Relaxed structures from a DFT study of these cases:
- tricarbonyl(trimethylenemethane)ruthenium adsorbed on a full inhibitor layer of butanethiol (bound by BuSH → C4H9S* + ½ H2; 5.9 per nm²) on bare Cu(100)
- the reaction Ru(tmm)(CO)3 → Ru(tmm)(CO)2* + CO* (Ru(tmm)(CO)3 = tricarbonyl(trimethylenemethane)ruthenium) at a full inhibitor layer of butanethiol (bound by BuSH → C4H9S* + ½ H2; 5.9 per nm²) on bare Cu(100)
- the reaction [C4H9S]* + Ru(tmm)(CO)3 → [C4H9S]Ru(tmm)(CO)2* + CO (Ru(tmm)(CO)3 = tricarbonyl(trimethylenemethane)ruthenium) at a full inhibitor layer of butanethiol (bound by BuSH → C4H9S* + ½ H2; 5.9 per nm²) on bare Cu(100)
- tricarbonyl(trimethylenemethane)ruthenium adsorbed on a full inhibitor layer of butanethiol (bound by BuSH → C4H9S* + ½ H2; 5.9 per nm²), less one molecule per cell, on bare Cu(100)
- the reaction Ru(tmm)(CO)3 → Ru(tmm)(CO)2* + CO* (Ru(tmm)(CO)3 = tricarbonyl(trimethylenemethane)ruthenium) at a full inhibitor layer of butanethiol (bound by BuSH → C4H9S* + ½ H2; 5.9 per nm²), less one molecule per cell, on bare Cu(100)

They can include metastable forms and reference structures, such as a clean host or a free molecule. Learned potentials proposed many of the starting structures, and made any amorphous part.

A slab (C31Cu64H60O3RuS6), relaxed in r2SCAN+rVV10 with the first 32 atoms held:
165
Lattice="10.07 0 0 0 10.07 0 0 0 30" pbc="T T F"
Cu 1.259 1.259 6
Cu 3.776 1.259 6
Cu 6.294 1.259 6
Cu 8.811 1.259 6
Cu 1.259 3.776 6
Cu 3.776 3.776 6
Cu 6.294 3.776 6
Cu 8.811 3.776 6
Cu 1.259 6.294 6
Cu 3.776 6.294 6
Cu 6.294 6.294 6
Cu 8.811 6.294 6
Cu 1.259 8.811 6
Cu 3.776 8.811 6
Cu 6.294 8.811 6
Cu 8.811 8.811 6
Cu 0 0 7.78
Cu 2.518 0 7.78
Cu 5.035 0 7.78
Cu 7.552 0 7.78
Cu 0 2.518 7.78
Cu 2.518 2.518 7.78
Cu 5.035 2.518 7.78
Cu 7.552 2.518 7.78
Cu 0 5.035 7.78
Cu 2.518 5.035 7.78
Cu 5.035 5.035 7.78
Cu 7.552 5.035 7.78
Cu 0 7.552 7.78
Cu 2.518 7.552 7.78
Cu 5.035 7.552 7.78
Cu 7.552 7.552 7.78
Cu 6.307 6.282 9.55
Cu 6.306 1.247 9.552
Cu 1.233 1.26 9.576
Cu 3.787 1.263 9.553
Cu 8.818 1.259 9.596
Cu 1.254 3.782 9.558
Cu 3.775 3.793 9.597
Cu 6.313 3.778 9.588
Cu 8.789 3.753 9.578
Cu 1.232 6.295 9.573
Cu 3.788 6.298 9.551
Cu 8.818 6.295 9.596
Cu 1.253 8.82 9.558
Cu 3.775 8.832 9.596
Cu 6.314 8.814 9.587
Cu 8.79 8.788 9.578
Cu 2.556 2.59 11.311
Cu 4.991 2.567 11.343
Cu 0.01 5.02 11.318
Cu 2.555 7.627 11.301
Cu 4.989 7.604 11.338
Cu 0.011 10.055 11.321
Cu 7.553 2.492 11.389
Cu 2.545 5.028 11.387
Cu 4.979 4.981 11.357
Cu 7.553 5.017 11.439
Cu 7.555 7.529 11.385
Cu 4.979 10.019 11.358
Cu 2.545 10.066 11.395
Cu 7.552 10.052 11.44
Cu 0.068 2.476 11.451
Cu 0.069 7.512 11.455
S 6.16 1.25 12.781
S 6.157 6.291 12.771
S 8.99 3.808 12.906
S 8.984 8.844 12.907
S 1.806 1.384 13.03
S 1.79 6.416 13.009
H 3.89 1.951 14.095
H 3.871 6.997 14.069
H 0.777 4.321 14.304
H 0.756 9.373 14.318
C 2.855 1.956 14.445
C 2.836 6.992 14.421
C 9.789 4.186 14.533
C 9.767 9.228 14.54
C 6.569 1.262 14.578
H 7.633 1.5 14.605
H 2.57 2.996 14.633
C 6.561 6.313 14.566
H 7.625 6.553 14.594
H 2.544 8.028 14.615
H 6.775 4.196 14.749
H 9.392 5.153 14.85
H 6.79 9.216 14.775
H 9.361 0.123 14.854
H 6.02 2.098 15.017
H 6.01 7.148 15.005
H 9.976 2.173 15.219
H 9.95 7.215 15.23
H 5.206 4.791 15.274
C 6.281 5.011 15.288
H 5.21 9.806 15.266
C 6.283 10.031 15.302
H 3.003 5.11 15.438
H 3.003 0.078 15.468
C 9.571 3.123 15.585
C 9.556 8.169 15.598
C 2.674 1.102 15.684
H 8.501 2.971 15.741
C 2.665 6.131 15.657
H 8.488 8.026 15.776
H 1.612 1.032 15.939
H 1.605 6.052 15.915
H 4.501 1.77 16.583
H 4.488 6.816 16.556
C 6.801 5.088 16.724
H 7.872 5.319 16.692
H 1.236 8.694 16.731
C 6.764 0.044 16.752
H 7.838 0.263 16.756
H 1.221 3.655 16.768
C 3.441 6.687 16.845
C 3.454 1.648 16.875
C 0.148 3.492 16.917
C 0.167 8.545 16.911
H 6.962 2.943 17.022
H 3.09 2.653 17.118
H 3.069 7.691 17.078
H 6.985 7.989 17.143
H 6.287 0.896 17.245
H 6.331 5.93 17.241
H 9.851 9.514 17.248
H 9.812 4.451 17.258
C 6.579 3.824 17.537
H 5.425 8.643 17.617
C 6.493 8.862 17.573
H 0.358 1.481 17.691
H 5.518 3.65 17.731
H 0.325 6.531 17.691
H 3.757 4.813 17.878
H 3.671 9.807 17.868
C 9.996 2.437 17.992
C 10.031 7.51 18.008
C 3.365 0.758 18.107
C 3.353 5.807 18.082
H 8.931 2.271 18.168
H 8.973 7.402 18.257
H 2.318 5.676 18.405
H 2.345 0.716 18.494
H 7.092 3.886 18.498
H 6.852 8.976 18.598
H 4.014 1.114 18.911
H 0.386 2.724 18.939
H 3.914 6.232 18.917
H 0.495 7.783 18.921
O 6.795 1.419 19.988
O 2.613 3.421 20.249
O 6.435 6.056 20.213
C 6.242 2.241 20.561
C 3.654 3.481 20.718
C 6.019 5.109 20.702
Ru 5.344 3.565 21.611
C 4.811 2.224 23.326
C 6.799 3.59 23.314
H 5.401 1.317 23.373
H 7.435 2.715 23.36
C 4.624 4.626 23.448
H 3.745 2.106 23.475
H 7.292 4.544 23.454
H 3.554 4.562 23.6
H 5.068 5.603 23.592
C 5.424 3.464 23.686

A slab (C31Cu64H60O3RuS6), relaxed in r2SCAN+rVV10 with the first 32 atoms held:
165
Lattice="10.07 0 0 0 10.07 0 0 0 30" pbc="T T F"
Cu 1.259 1.259 6
Cu 3.776 1.259 6
Cu 6.294 1.259 6
Cu 8.811 1.259 6
Cu 1.259 3.776 6
Cu 3.776 3.776 6
Cu 6.294 3.776 6
Cu 8.811 3.776 6
Cu 1.259 6.294 6
Cu 3.776 6.294 6
Cu 6.294 6.294 6
Cu 8.811 6.294 6
Cu 1.259 8.811 6
Cu 3.776 8.811 6
Cu 6.294 8.811 6
Cu 8.811 8.811 6
Cu 0 0 7.78
Cu 2.518 0 7.78
Cu 5.035 0 7.78
Cu 7.552 0 7.78
Cu 0 2.518 7.78
Cu 2.518 2.518 7.78
Cu 5.035 2.518 7.78
Cu 7.552 2.518 7.78
Cu 0 5.035 7.78
Cu 2.518 5.035 7.78
Cu 5.035 5.035 7.78
Cu 7.552 5.035 7.78
Cu 0 7.552 7.78
Cu 2.518 7.552 7.78
Cu 5.035 7.552 7.78
Cu 7.552 7.552 7.78
Cu 3.788 1.265 9.549
Cu 3.789 6.299 9.547
Cu 6.308 1.248 9.554
Cu 1.231 1.259 9.576
Cu 8.818 1.261 9.601
Cu 1.252 3.781 9.558
Cu 3.776 3.795 9.594
Cu 6.315 3.779 9.589
Cu 8.791 3.751 9.581
Cu 1.23 6.294 9.573
Cu 6.308 6.283 9.551
Cu 8.819 6.297 9.6
Cu 1.251 8.818 9.557
Cu 3.776 8.834 9.592
Cu 6.315 8.817 9.587
Cu 8.791 8.787 9.581
Cu 2.558 2.589 11.3
Cu 4.991 2.572 11.341
Cu 0.009 5.016 11.315
Cu 2.557 7.626 11.29
Cu 4.988 7.61 11.335
Cu 0.009 10.052 11.318
Cu 7.556 2.493 11.393
Cu 2.546 5.028 11.383
Cu 4.977 4.985 11.354
Cu 7.549 5.019 11.445
Cu 7.557 7.53 11.387
Cu 4.976 10.023 11.356
Cu 2.544 10.066 11.39
Cu 7.548 10.054 11.448
Cu 0.077 2.473 11.474
Cu 0.076 7.509 11.476
S 6.149 1.257 12.782
S 6.147 6.3 12.768
S 8.978 3.817 12.906
S 8.972 8.853 12.908
S 1.791 1.39 13.019
S 1.774 6.421 12.996
H 3.842 2.06 14.088
H 3.825 7.102 14.055
H 0.713 4.429 14.332
H 0.694 9.476 14.344
C 2.807 2.018 14.435
C 2.791 7.054 14.406
C 9.731 4.234 14.545
C 6.531 1.296 14.584
H 7.589 1.558 14.623
H 2.473 3.044 14.616
C 6.53 6.348 14.566
H 7.589 6.609 14.604
H 2.453 8.078 14.589
C 9.712 9.275 14.552
H 6.778 4.236 14.77
H 6.795 9.256 14.805
H 9.252 0.147 14.862
H 9.277 5.177 14.86
H 5.958 2.124 15.007
H 5.96 7.178 14.991
H 10.005 2.227 15.221
H 9.976 7.267 15.233
H 5.195 4.808 15.274
C 6.265 5.048 15.297
H 5.198 9.818 15.273
C 6.265 10.066 15.318
H 3.02 5.184 15.43
H 3.023 0.147 15.46
C 9.558 3.156 15.591
C 2.656 6.196 15.647
C 9.543 8.202 15.604
C 2.662 1.16 15.677
H 8.496 2.956 15.744
H 8.481 8.013 15.778
H 1.604 1.055 15.938
H 1.6 6.087 15.915
H 4.465 6.938 16.526
H 4.47 1.892 16.565
C 6.769 5.143 16.737
H 7.834 5.404 16.714
C 6.73 0.101 16.772
H 7.797 0.354 16.782
H 1.18 3.747 16.788
C 3.425 6.781 16.825
H 1.195 8.789 16.751
C 3.429 1.735 16.863
C 0.113 3.545 16.929
C 0.131 8.599 16.923
H 6.972 3.001 17.028
H 3.034 2.727 17.107
H 3.026 7.774 17.057
H 6.272 5.973 17.248
H 7.007 8.054 17.168
H 6.223 0.941 17.256
H 9.742 4.488 17.27
H 9.777 9.551 17.263
C 6.578 3.873 17.55
C 6.496 8.916 17.599
H 0.382 1.538 17.694
H 0.36 6.587 17.694
H 5.434 8.669 17.651
H 5.523 3.678 17.755
H 3.806 4.921 17.864
H 3.725 9.905 17.858
C 9.99 2.478 17.998
C 10.028 7.551 18.014
C 3.378 0.843 18.096
C 3.374 5.904 18.067
H 8.93 2.28 18.17
H 8.973 7.403 18.257
H 2.346 5.745 18.4
H 2.36 0.76 18.484
H 7.1 3.942 18.506
H 6.859 9.042 18.62
H 4.011 1.227 18.899
H 0.367 2.776 18.948
H 3.929 6.35 18.896
H 0.476 7.838 18.932
O 6.766 1.505 20.033
O 2.601 3.537 20.219
O 6.458 6.14 20.177
C 6.215 2.338 20.59
C 3.638 3.6 20.699
C 6.024 5.209 20.68
Ru 5.319 3.69 21.608
C 4.746 2.389 23.34
C 6.751 3.731 23.331
H 5.324 1.476 23.413
H 7.374 2.848 23.402
C 4.587 4.795 23.414
H 3.676 2.287 23.475
H 7.253 4.681 23.46
H 5.041 5.769 23.545
H 3.514 4.747 23.552
C 5.369 3.629 23.686

A slab (C31Cu64H60O3RuS6), relaxed in r2SCAN+rVV10 with the first 32 atoms held:
165
Lattice="10.07 0 0 0 10.07 0 0 0 30" pbc="T T F"
Cu 1.259 1.259 6
Cu 3.776 1.259 6
Cu 6.294 1.259 6
Cu 8.811 1.259 6
Cu 1.259 3.776 6
Cu 3.776 3.776 6
Cu 6.294 3.776 6
Cu 8.811 3.776 6
Cu 1.259 6.294 6
Cu 3.776 6.294 6
Cu 6.294 6.294 6
Cu 8.811 6.294 6
Cu 1.259 8.811 6
Cu 3.776 8.811 6
Cu 6.294 8.811 6
Cu 8.811 8.811 6
Cu 0 0 7.78
Cu 2.518 0 7.78
Cu 5.035 0 7.78
Cu 7.552 0 7.78
Cu 0 2.518 7.78
Cu 2.518 2.518 7.78
Cu 5.035 2.518 7.78
Cu 7.552 2.518 7.78
Cu 0 5.035 7.78
Cu 2.518 5.035 7.78
Cu 5.035 5.035 7.78
Cu 7.552 5.035 7.78
Cu 0 7.552 7.78
Cu 2.518 7.552 7.78
Cu 5.035 7.552 7.78
Cu 7.552 7.552 7.78
Cu 3.787 1.241 9.52
Cu 6.305 1.245 9.526
Cu 3.792 6.302 9.542
Cu 6.294 6.296 9.541
Cu 1.243 1.246 9.572
Cu 8.822 1.263 9.601
Cu 1.24 3.783 9.56
Cu 3.782 3.783 9.594
Cu 6.295 3.782 9.574
Cu 8.797 3.768 9.56
Cu 1.234 6.303 9.58
Cu 8.808 6.318 9.607
Cu 1.279 8.818 9.593
Cu 3.803 8.819 9.574
Cu 6.285 8.805 9.559
Cu 8.788 8.797 9.591
Cu 10.067 0.009 11.336
Cu 5.03 2.498 11.32
Cu 7.515 2.499 11.333
Cu 2.567 2.561 11.26
Cu 10.035 5.031 11.323
Cu 2.675 7.601 11.312
Cu 7.42 0.018 11.389
Cu 2.527 4.998 11.357
Cu 4.974 4.956 11.354
Cu 7.459 5.07 11.402
Cu 7.46 7.546 11.382
Cu 2.741 10.033 11.406
Cu 0.052 2.5 11.475
Cu 0.072 7.525 11.494
Cu 4.973 8.682 11.745
S 5.604 0.737 12.599
S 5.782 6.602 12.646
S 8.788 3.82 12.811
S 8.873 8.878 12.832
S 1.648 1.321 12.864
S 1.67 6.386 12.912
H 3.477 2.191 14.136
H 3.559 7.111 14.19
C 6.154 1.051 14.332
H 7.195 1.371 14.274
C 2.439 1.982 14.408
H 0.346 4.508 14.382
C 6.257 6.376 14.414
H 7.327 6.584 14.448
H 0.471 9.479 14.396
H 6.467 4.232 14.493
C 9.377 4.204 14.52
C 2.508 6.979 14.46
C 9.489 9.23 14.54
H 1.947 2.934 14.62
H 5.562 1.887 14.713
H 2.087 7.965 14.669
H 6.576 9.076 14.717
H 8.973 0.064 14.873
H 8.815 5.078 14.853
H 4.879 4.812 14.967
C 5.951 5.029 15.041
H 5.744 7.167 14.964
H 9.773 2.181 15.092
H 9.786 7.194 15.126
H 4.953 9.556 15.177
C 6.002 9.881 15.186
H 2.762 0.054 15.284
H 2.743 5.053 15.381
C 9.249 3.055 15.493
C 9.316 8.098 15.528
C 2.342 1.024 15.578
H 8.198 2.77 15.592
C 2.345 6.042 15.641
H 8.255 7.873 15.651
H 1.294 0.845 15.829
H 1.284 5.9 15.863
H 4.118 1.743 16.527
C 6.388 5.056 16.509
C 6.469 0.008 16.624
H 7.524 0.306 16.632
H 7.456 5.301 16.56
H 4.103 6.773 16.62
C 3.078 1.548 16.805
H 6.648 2.924 16.837
H 0.802 3.68 16.756
H 0.906 8.674 16.766
C 9.811 3.428 16.863
C 3.059 6.577 16.879
C 9.911 8.449 16.89
H 5.878 5.879 17.016
H 5.92 0.834 17.085
H 2.654 2.514 17.099
H 6.838 7.983 17.052
H 9.32 4.342 17.215
H 2.629 7.546 17.151
H 5.059 3.532 17.28
C 6.123 3.771 17.277
H 9.45 9.368 17.263
H 5.228 8.534 17.491
C 6.28 8.826 17.462
H 0.035 1.399 17.579
H 0.066 6.401 17.569
H 3.412 9.673 17.694
H 3.398 4.655 17.822
C 9.635 2.33 17.899
C 9.729 7.349 17.926
C 3.031 0.585 17.984
H 8.579 2.114 18.073
C 2.989 5.636 18.074
H 8.674 7.193 18.162
H 6.443 3.863 18.317
H 2.012 0.451 18.352
H 1.959 5.49 18.404
H 6.617 8.971 18.488
H 3.641 0.944 18.817
H 0.004 2.604 18.86
H 3.558 6.022 18.922
H 0.16 7.598 18.863
H 6.432 6.634 19.245
O 8.876 9.989 19.743
H 4.725 8.312 19.834
C 6.558 6.413 20.299
C 8.225 9.311 20.428
H 7.092 5.501 20.538
C 4.991 8.208 20.885
C 5.545 1.809 21.084
O 5.452 2.946 21.108
Cu 5.854 0.064 21.216
C 5.6 6.919 21.23
Ru 7.231 8.169 21.515
H 4.177 8.499 21.555
C 8.767 7.681 22.464
C 5.851 6.702 22.608
H 6.367 5.801 22.914
O 9.71 7.377 23.055
H 5.222 7.178 23.348

A slab (C31Cu64H60O3RuS6), relaxed in r2SCAN+rVV10 with the first 32 atoms held:
165
Lattice="10.07 0 0 0 10.07 0 0 0 30" pbc="T T F"
Cu 1.259 1.259 6
Cu 3.776 1.259 6
Cu 6.294 1.259 6
Cu 8.811 1.259 6
Cu 1.259 3.776 6
Cu 3.776 3.776 6
Cu 6.294 3.776 6
Cu 8.811 3.776 6
Cu 1.259 6.294 6
Cu 3.776 6.294 6
Cu 6.294 6.294 6
Cu 8.811 6.294 6
Cu 1.259 8.811 6
Cu 3.776 8.811 6
Cu 6.294 8.811 6
Cu 8.811 8.811 6
Cu 0 0 7.78
Cu 2.518 0 7.78
Cu 5.035 0 7.78
Cu 7.552 0 7.78
Cu 0 2.518 7.78
Cu 2.518 2.518 7.78
Cu 5.035 2.518 7.78
Cu 7.552 2.518 7.78
Cu 0 5.035 7.78
Cu 2.518 5.035 7.78
Cu 5.035 5.035 7.78
Cu 7.552 5.035 7.78
Cu 0 7.552 7.78
Cu 2.518 7.552 7.78
Cu 5.035 7.552 7.78
Cu 7.552 7.552 7.78
Cu 3.788 1.241 9.519
Cu 6.306 1.244 9.526
Cu 3.792 6.302 9.543
Cu 6.294 6.296 9.542
Cu 1.244 1.246 9.572
Cu 8.822 1.264 9.601
Cu 1.239 3.784 9.56
Cu 3.782 3.782 9.593
Cu 6.295 3.782 9.574
Cu 8.797 3.769 9.56
Cu 1.233 6.303 9.58
Cu 8.807 6.319 9.608
Cu 1.279 8.819 9.593
Cu 3.803 8.819 9.573
Cu 6.286 8.805 9.558
Cu 8.788 8.798 9.592
Cu 10.066 0.009 11.335
Cu 5.034 2.492 11.319
Cu 7.519 2.502 11.331
Cu 2.569 2.561 11.258
Cu 10.033 5.032 11.323
Cu 2.671 7.601 11.308
Cu 7.417 0.021 11.39
Cu 2.525 4.998 11.356
Cu 4.972 4.95 11.356
Cu 7.457 5.072 11.406
Cu 7.462 7.548 11.383
Cu 2.745 10.034 11.407
Cu 0.055 2.501 11.478
Cu 0.072 7.527 11.497
Cu 4.974 8.667 11.741
S 5.59 0.726 12.596
S 5.786 6.595 12.647
S 8.789 3.821 12.814
S 8.871 8.883 12.833
S 1.649 1.323 12.864
S 1.667 6.389 12.91
H 3.465 2.239 14.124
H 3.556 7.131 14.178
C 6.135 1.052 14.328
H 7.171 1.391 14.269
C 2.434 2.007 14.402
H 0.34 4.52 14.39
C 6.259 6.383 14.416
H 7.328 6.593 14.449
H 0.454 9.512 14.402
H 6.47 4.24 14.509
C 9.372 4.209 14.525
C 2.507 6.997 14.452
C 9.476 9.243 14.543
H 1.922 2.949 14.612
H 5.529 1.878 14.709
H 2.083 7.983 14.655
H 6.602 9.088 14.723
H 8.943 0.066 14.876
H 8.803 5.079 14.856
H 4.884 4.822 14.989
H 5.745 7.177 14.96
H 9.786 2.189 15.102
C 5.956 5.04 15.055
H 9.802 7.209 15.124
H 4.965 9.533 15.167
C 6.006 9.881 15.184
H 2.814 0.094 15.29
H 2.745 5.076 15.38
C 9.249 3.058 15.498
C 9.322 8.106 15.529
C 2.363 1.053 15.576
H 8.201 2.761 15.588
C 2.351 6.066 15.638
H 8.265 7.866 15.655
H 1.32 0.844 15.826
H 1.292 5.926 15.869
H 4.108 1.845 16.525
C 6.405 5.078 16.52
C 6.454 0.022 16.627
H 7.502 0.342 16.646
H 7.47 5.331 16.558
H 4.12 6.792 16.597
C 3.077 1.61 16.802
H 6.663 2.945 16.845
H 0.78 3.717 16.772
H 0.909 8.697 16.762
C 9.795 3.438 16.873
C 3.077 6.604 16.868
C 9.916 8.463 16.89
H 5.893 5.901 17.026
H 5.882 0.838 17.078
H 2.615 2.56 17.091
H 2.656 7.578 17.139
H 6.876 8.012 17.074
H 9.281 4.339 17.226
H 5.092 3.563 17.337
C 6.156 3.797 17.298
H 9.448 9.379 17.263
H 5.238 8.513 17.465
C 6.281 8.838 17.464
H 0.069 1.416 17.582
H 0.078 6.415 17.566
H 3.507 9.762 17.711
H 3.405 4.681 17.81
C 9.642 2.332 17.904
C 9.747 7.363 17.928
C 3.066 0.653 17.986
H 8.592 2.088 18.074
C 3.014 5.667 18.066
H 8.695 7.209 18.179
H 2.05 0.464 18.34
H 6.51 3.89 18.327
H 1.987 5.535 18.412
H 6.583 8.996 18.498
H 3.642 1.051 18.826
H 0.001 2.615 18.867
H 3.601 6.046 18.905
H 0.191 7.613 18.857
H 6.319 6.658 19.232
H 4.631 8.371 19.761
O 8.834 9.943 19.766
C 6.412 6.44 20.289
C 8.144 9.294 20.44
H 6.921 5.52 20.549
C 4.865 8.268 20.82
C 5.448 1.855 21.08
O 5.347 2.991 21.11
Cu 5.746 0.108 21.193
C 5.442 6.972 21.193
Ru 7.089 8.192 21.513
H 4.038 8.578 21.464
C 8.584 7.686 22.517
C 5.654 6.763 22.578
H 6.143 5.855 22.905
O 9.5 7.369 23.142
H 5.015 7.259 23.297

A slab (C31Cu64H60O3RuS6, net moment 0.8 μB), relaxed in r2SCAN+rVV10 with the first 32 atoms held:
165
Lattice="10.07 0 0 0 10.07 0 0 0 30" pbc="T T F"
Cu 1.259 1.259 6
Cu 3.776 1.259 6
Cu 6.294 1.259 6
Cu 8.811 1.259 6
Cu 1.259 3.776 6
Cu 3.776 3.776 6
Cu 6.294 3.776 6
Cu 8.811 3.776 6
Cu 1.259 6.294 6
Cu 3.776 6.294 6
Cu 6.294 6.294 6
Cu 8.811 6.294 6
Cu 1.259 8.811 6
Cu 3.776 8.811 6
Cu 6.294 8.811 6
Cu 8.811 8.811 6
Cu 0 0 7.78
Cu 2.518 0 7.78
Cu 5.035 0 7.78
Cu 7.552 0 7.78
Cu 0 2.518 7.78
Cu 2.518 2.518 7.78
Cu 5.035 2.518 7.78
Cu 7.552 2.518 7.78
Cu 0 5.035 7.78
Cu 2.518 5.035 7.78
Cu 5.035 5.035 7.78
Cu 7.552 5.035 7.78
Cu 0 7.552 7.78
Cu 2.518 7.552 7.78
Cu 5.035 7.552 7.78
Cu 7.552 7.552 7.78
Cu 3.788 1.241 9.521
Cu 6.306 1.245 9.527
Cu 3.792 6.302 9.542
Cu 6.294 6.296 9.54
Cu 1.244 1.247 9.573
Cu 8.822 1.264 9.601
Cu 1.241 3.784 9.561
Cu 3.782 3.783 9.594
Cu 6.296 3.782 9.575
Cu 8.797 3.768 9.56
Cu 1.234 6.302 9.581
Cu 8.808 6.318 9.606
Cu 1.279 8.818 9.593
Cu 3.802 8.819 9.574
Cu 6.285 8.805 9.558
Cu 8.788 8.798 9.59
Cu 10.067 0.009 11.335
Cu 5.033 2.497 11.321
Cu 7.518 2.501 11.333
Cu 2.569 2.562 11.262
Cu 10.035 5.031 11.322
Cu 2.673 7.602 11.312
Cu 7.42 0.02 11.389
Cu 2.526 4.999 11.358
Cu 4.975 4.955 11.355
Cu 7.46 5.071 11.402
Cu 7.463 7.548 11.378
Cu 2.741 10.034 11.407
Cu 0.054 2.5 11.477
Cu 0.072 7.525 11.494
Cu 4.973 8.681 11.742
S 5.603 0.734 12.6
S 5.786 6.605 12.642
S 8.792 3.821 12.816
S 8.874 8.879 12.834
S 1.654 1.323 12.87
S 1.673 6.388 12.916
H 3.485 2.199 14.137
H 3.568 7.117 14.185
C 6.158 1.052 14.331
H 7.199 1.376 14.269
C 2.448 1.989 14.411
H 0.356 4.505 14.385
C 6.266 6.389 14.409
H 7.335 6.601 14.441
H 0.474 9.488 14.393
H 6.484 4.247 14.491
C 9.385 4.204 14.524
C 2.518 6.985 14.459
C 9.494 9.236 14.539
H 1.955 2.941 14.622
H 5.566 1.887 14.713
H 2.098 7.972 14.668
H 6.593 9.081 14.722
H 8.976 0.068 14.873
H 8.826 5.08 14.857
H 4.894 4.821 14.966
C 5.965 5.042 15.039
H 5.75 7.179 14.958
H 9.782 2.182 15.1
H 9.795 7.2 15.126
H 4.966 9.553 15.178
C 6.013 9.884 15.188
H 2.78 0.065 15.294
H 2.757 5.061 15.381
C 9.254 3.055 15.498
C 9.328 8.105 15.53
C 2.354 1.034 15.583
H 8.204 2.768 15.591
C 2.36 6.05 15.641
H 8.268 7.879 15.662
H 1.305 0.85 15.832
H 1.3 5.906 15.867
H 4.122 1.763 16.538
C 6.405 5.071 16.506
C 6.476 0.018 16.627
H 7.531 0.314 16.637
H 7.472 5.317 16.555
H 4.121 6.781 16.613
H 0.928 8.686 16.75
C 3.082 1.565 16.812
H 6.667 2.939 16.829
H 0.799 3.686 16.769
C 9.808 3.43 16.871
C 3.078 6.584 16.878
C 9.935 8.459 16.886
H 5.893 5.894 17.013
H 5.927 0.849 17.079
H 2.652 2.531 17.099
H 6.852 7.999 17.08
H 9.313 4.342 17.221
H 2.648 7.553 17.153
H 5.077 3.545 17.272
C 6.14 3.785 17.271
H 9.475 9.378 17.262
H 5.23 8.543 17.484
C 6.281 8.842 17.472
H 0.038 1.403 17.588
H 0.094 6.411 17.561
H 3.437 9.702 17.72
H 3.417 4.659 17.813
C 9.633 2.332 17.908
C 9.767 7.36 17.925
C 3.034 0.609 17.996
H 8.578 2.111 18.082
C 3.015 5.64 18.071
H 8.715 7.207 18.178
H 2.011 0.459 18.349
H 6.46 3.874 18.312
H 1.988 5.498 18.41
H 6.597 8.998 18.502
H 3.624 0.984 18.836
H 0.001 2.609 18.869
H 3.595 6.02 18.916
H 0.215 7.608 18.853
H 6.378 6.629 19.216
H 4.664 8.288 19.808
O 8.827 9.928 19.792
C 6.487 6.384 20.265
H 7.016 5.467 20.494
C 8.158 9.255 20.463
C 4.914 8.166 20.861
C 5.45 1.762 21.066
O 5.328 2.896 21.074
Cu 5.768 0.018 21.196
C 5.519 6.871 21.193
Ru 7.141 8.113 21.534
H 4.09 8.446 21.524
C 8.674 7.58 22.466
C 5.75 6.632 22.572
H 6.257 5.724 22.87
O 9.614 7.248 23.046
H 5.107 7.094 23.309
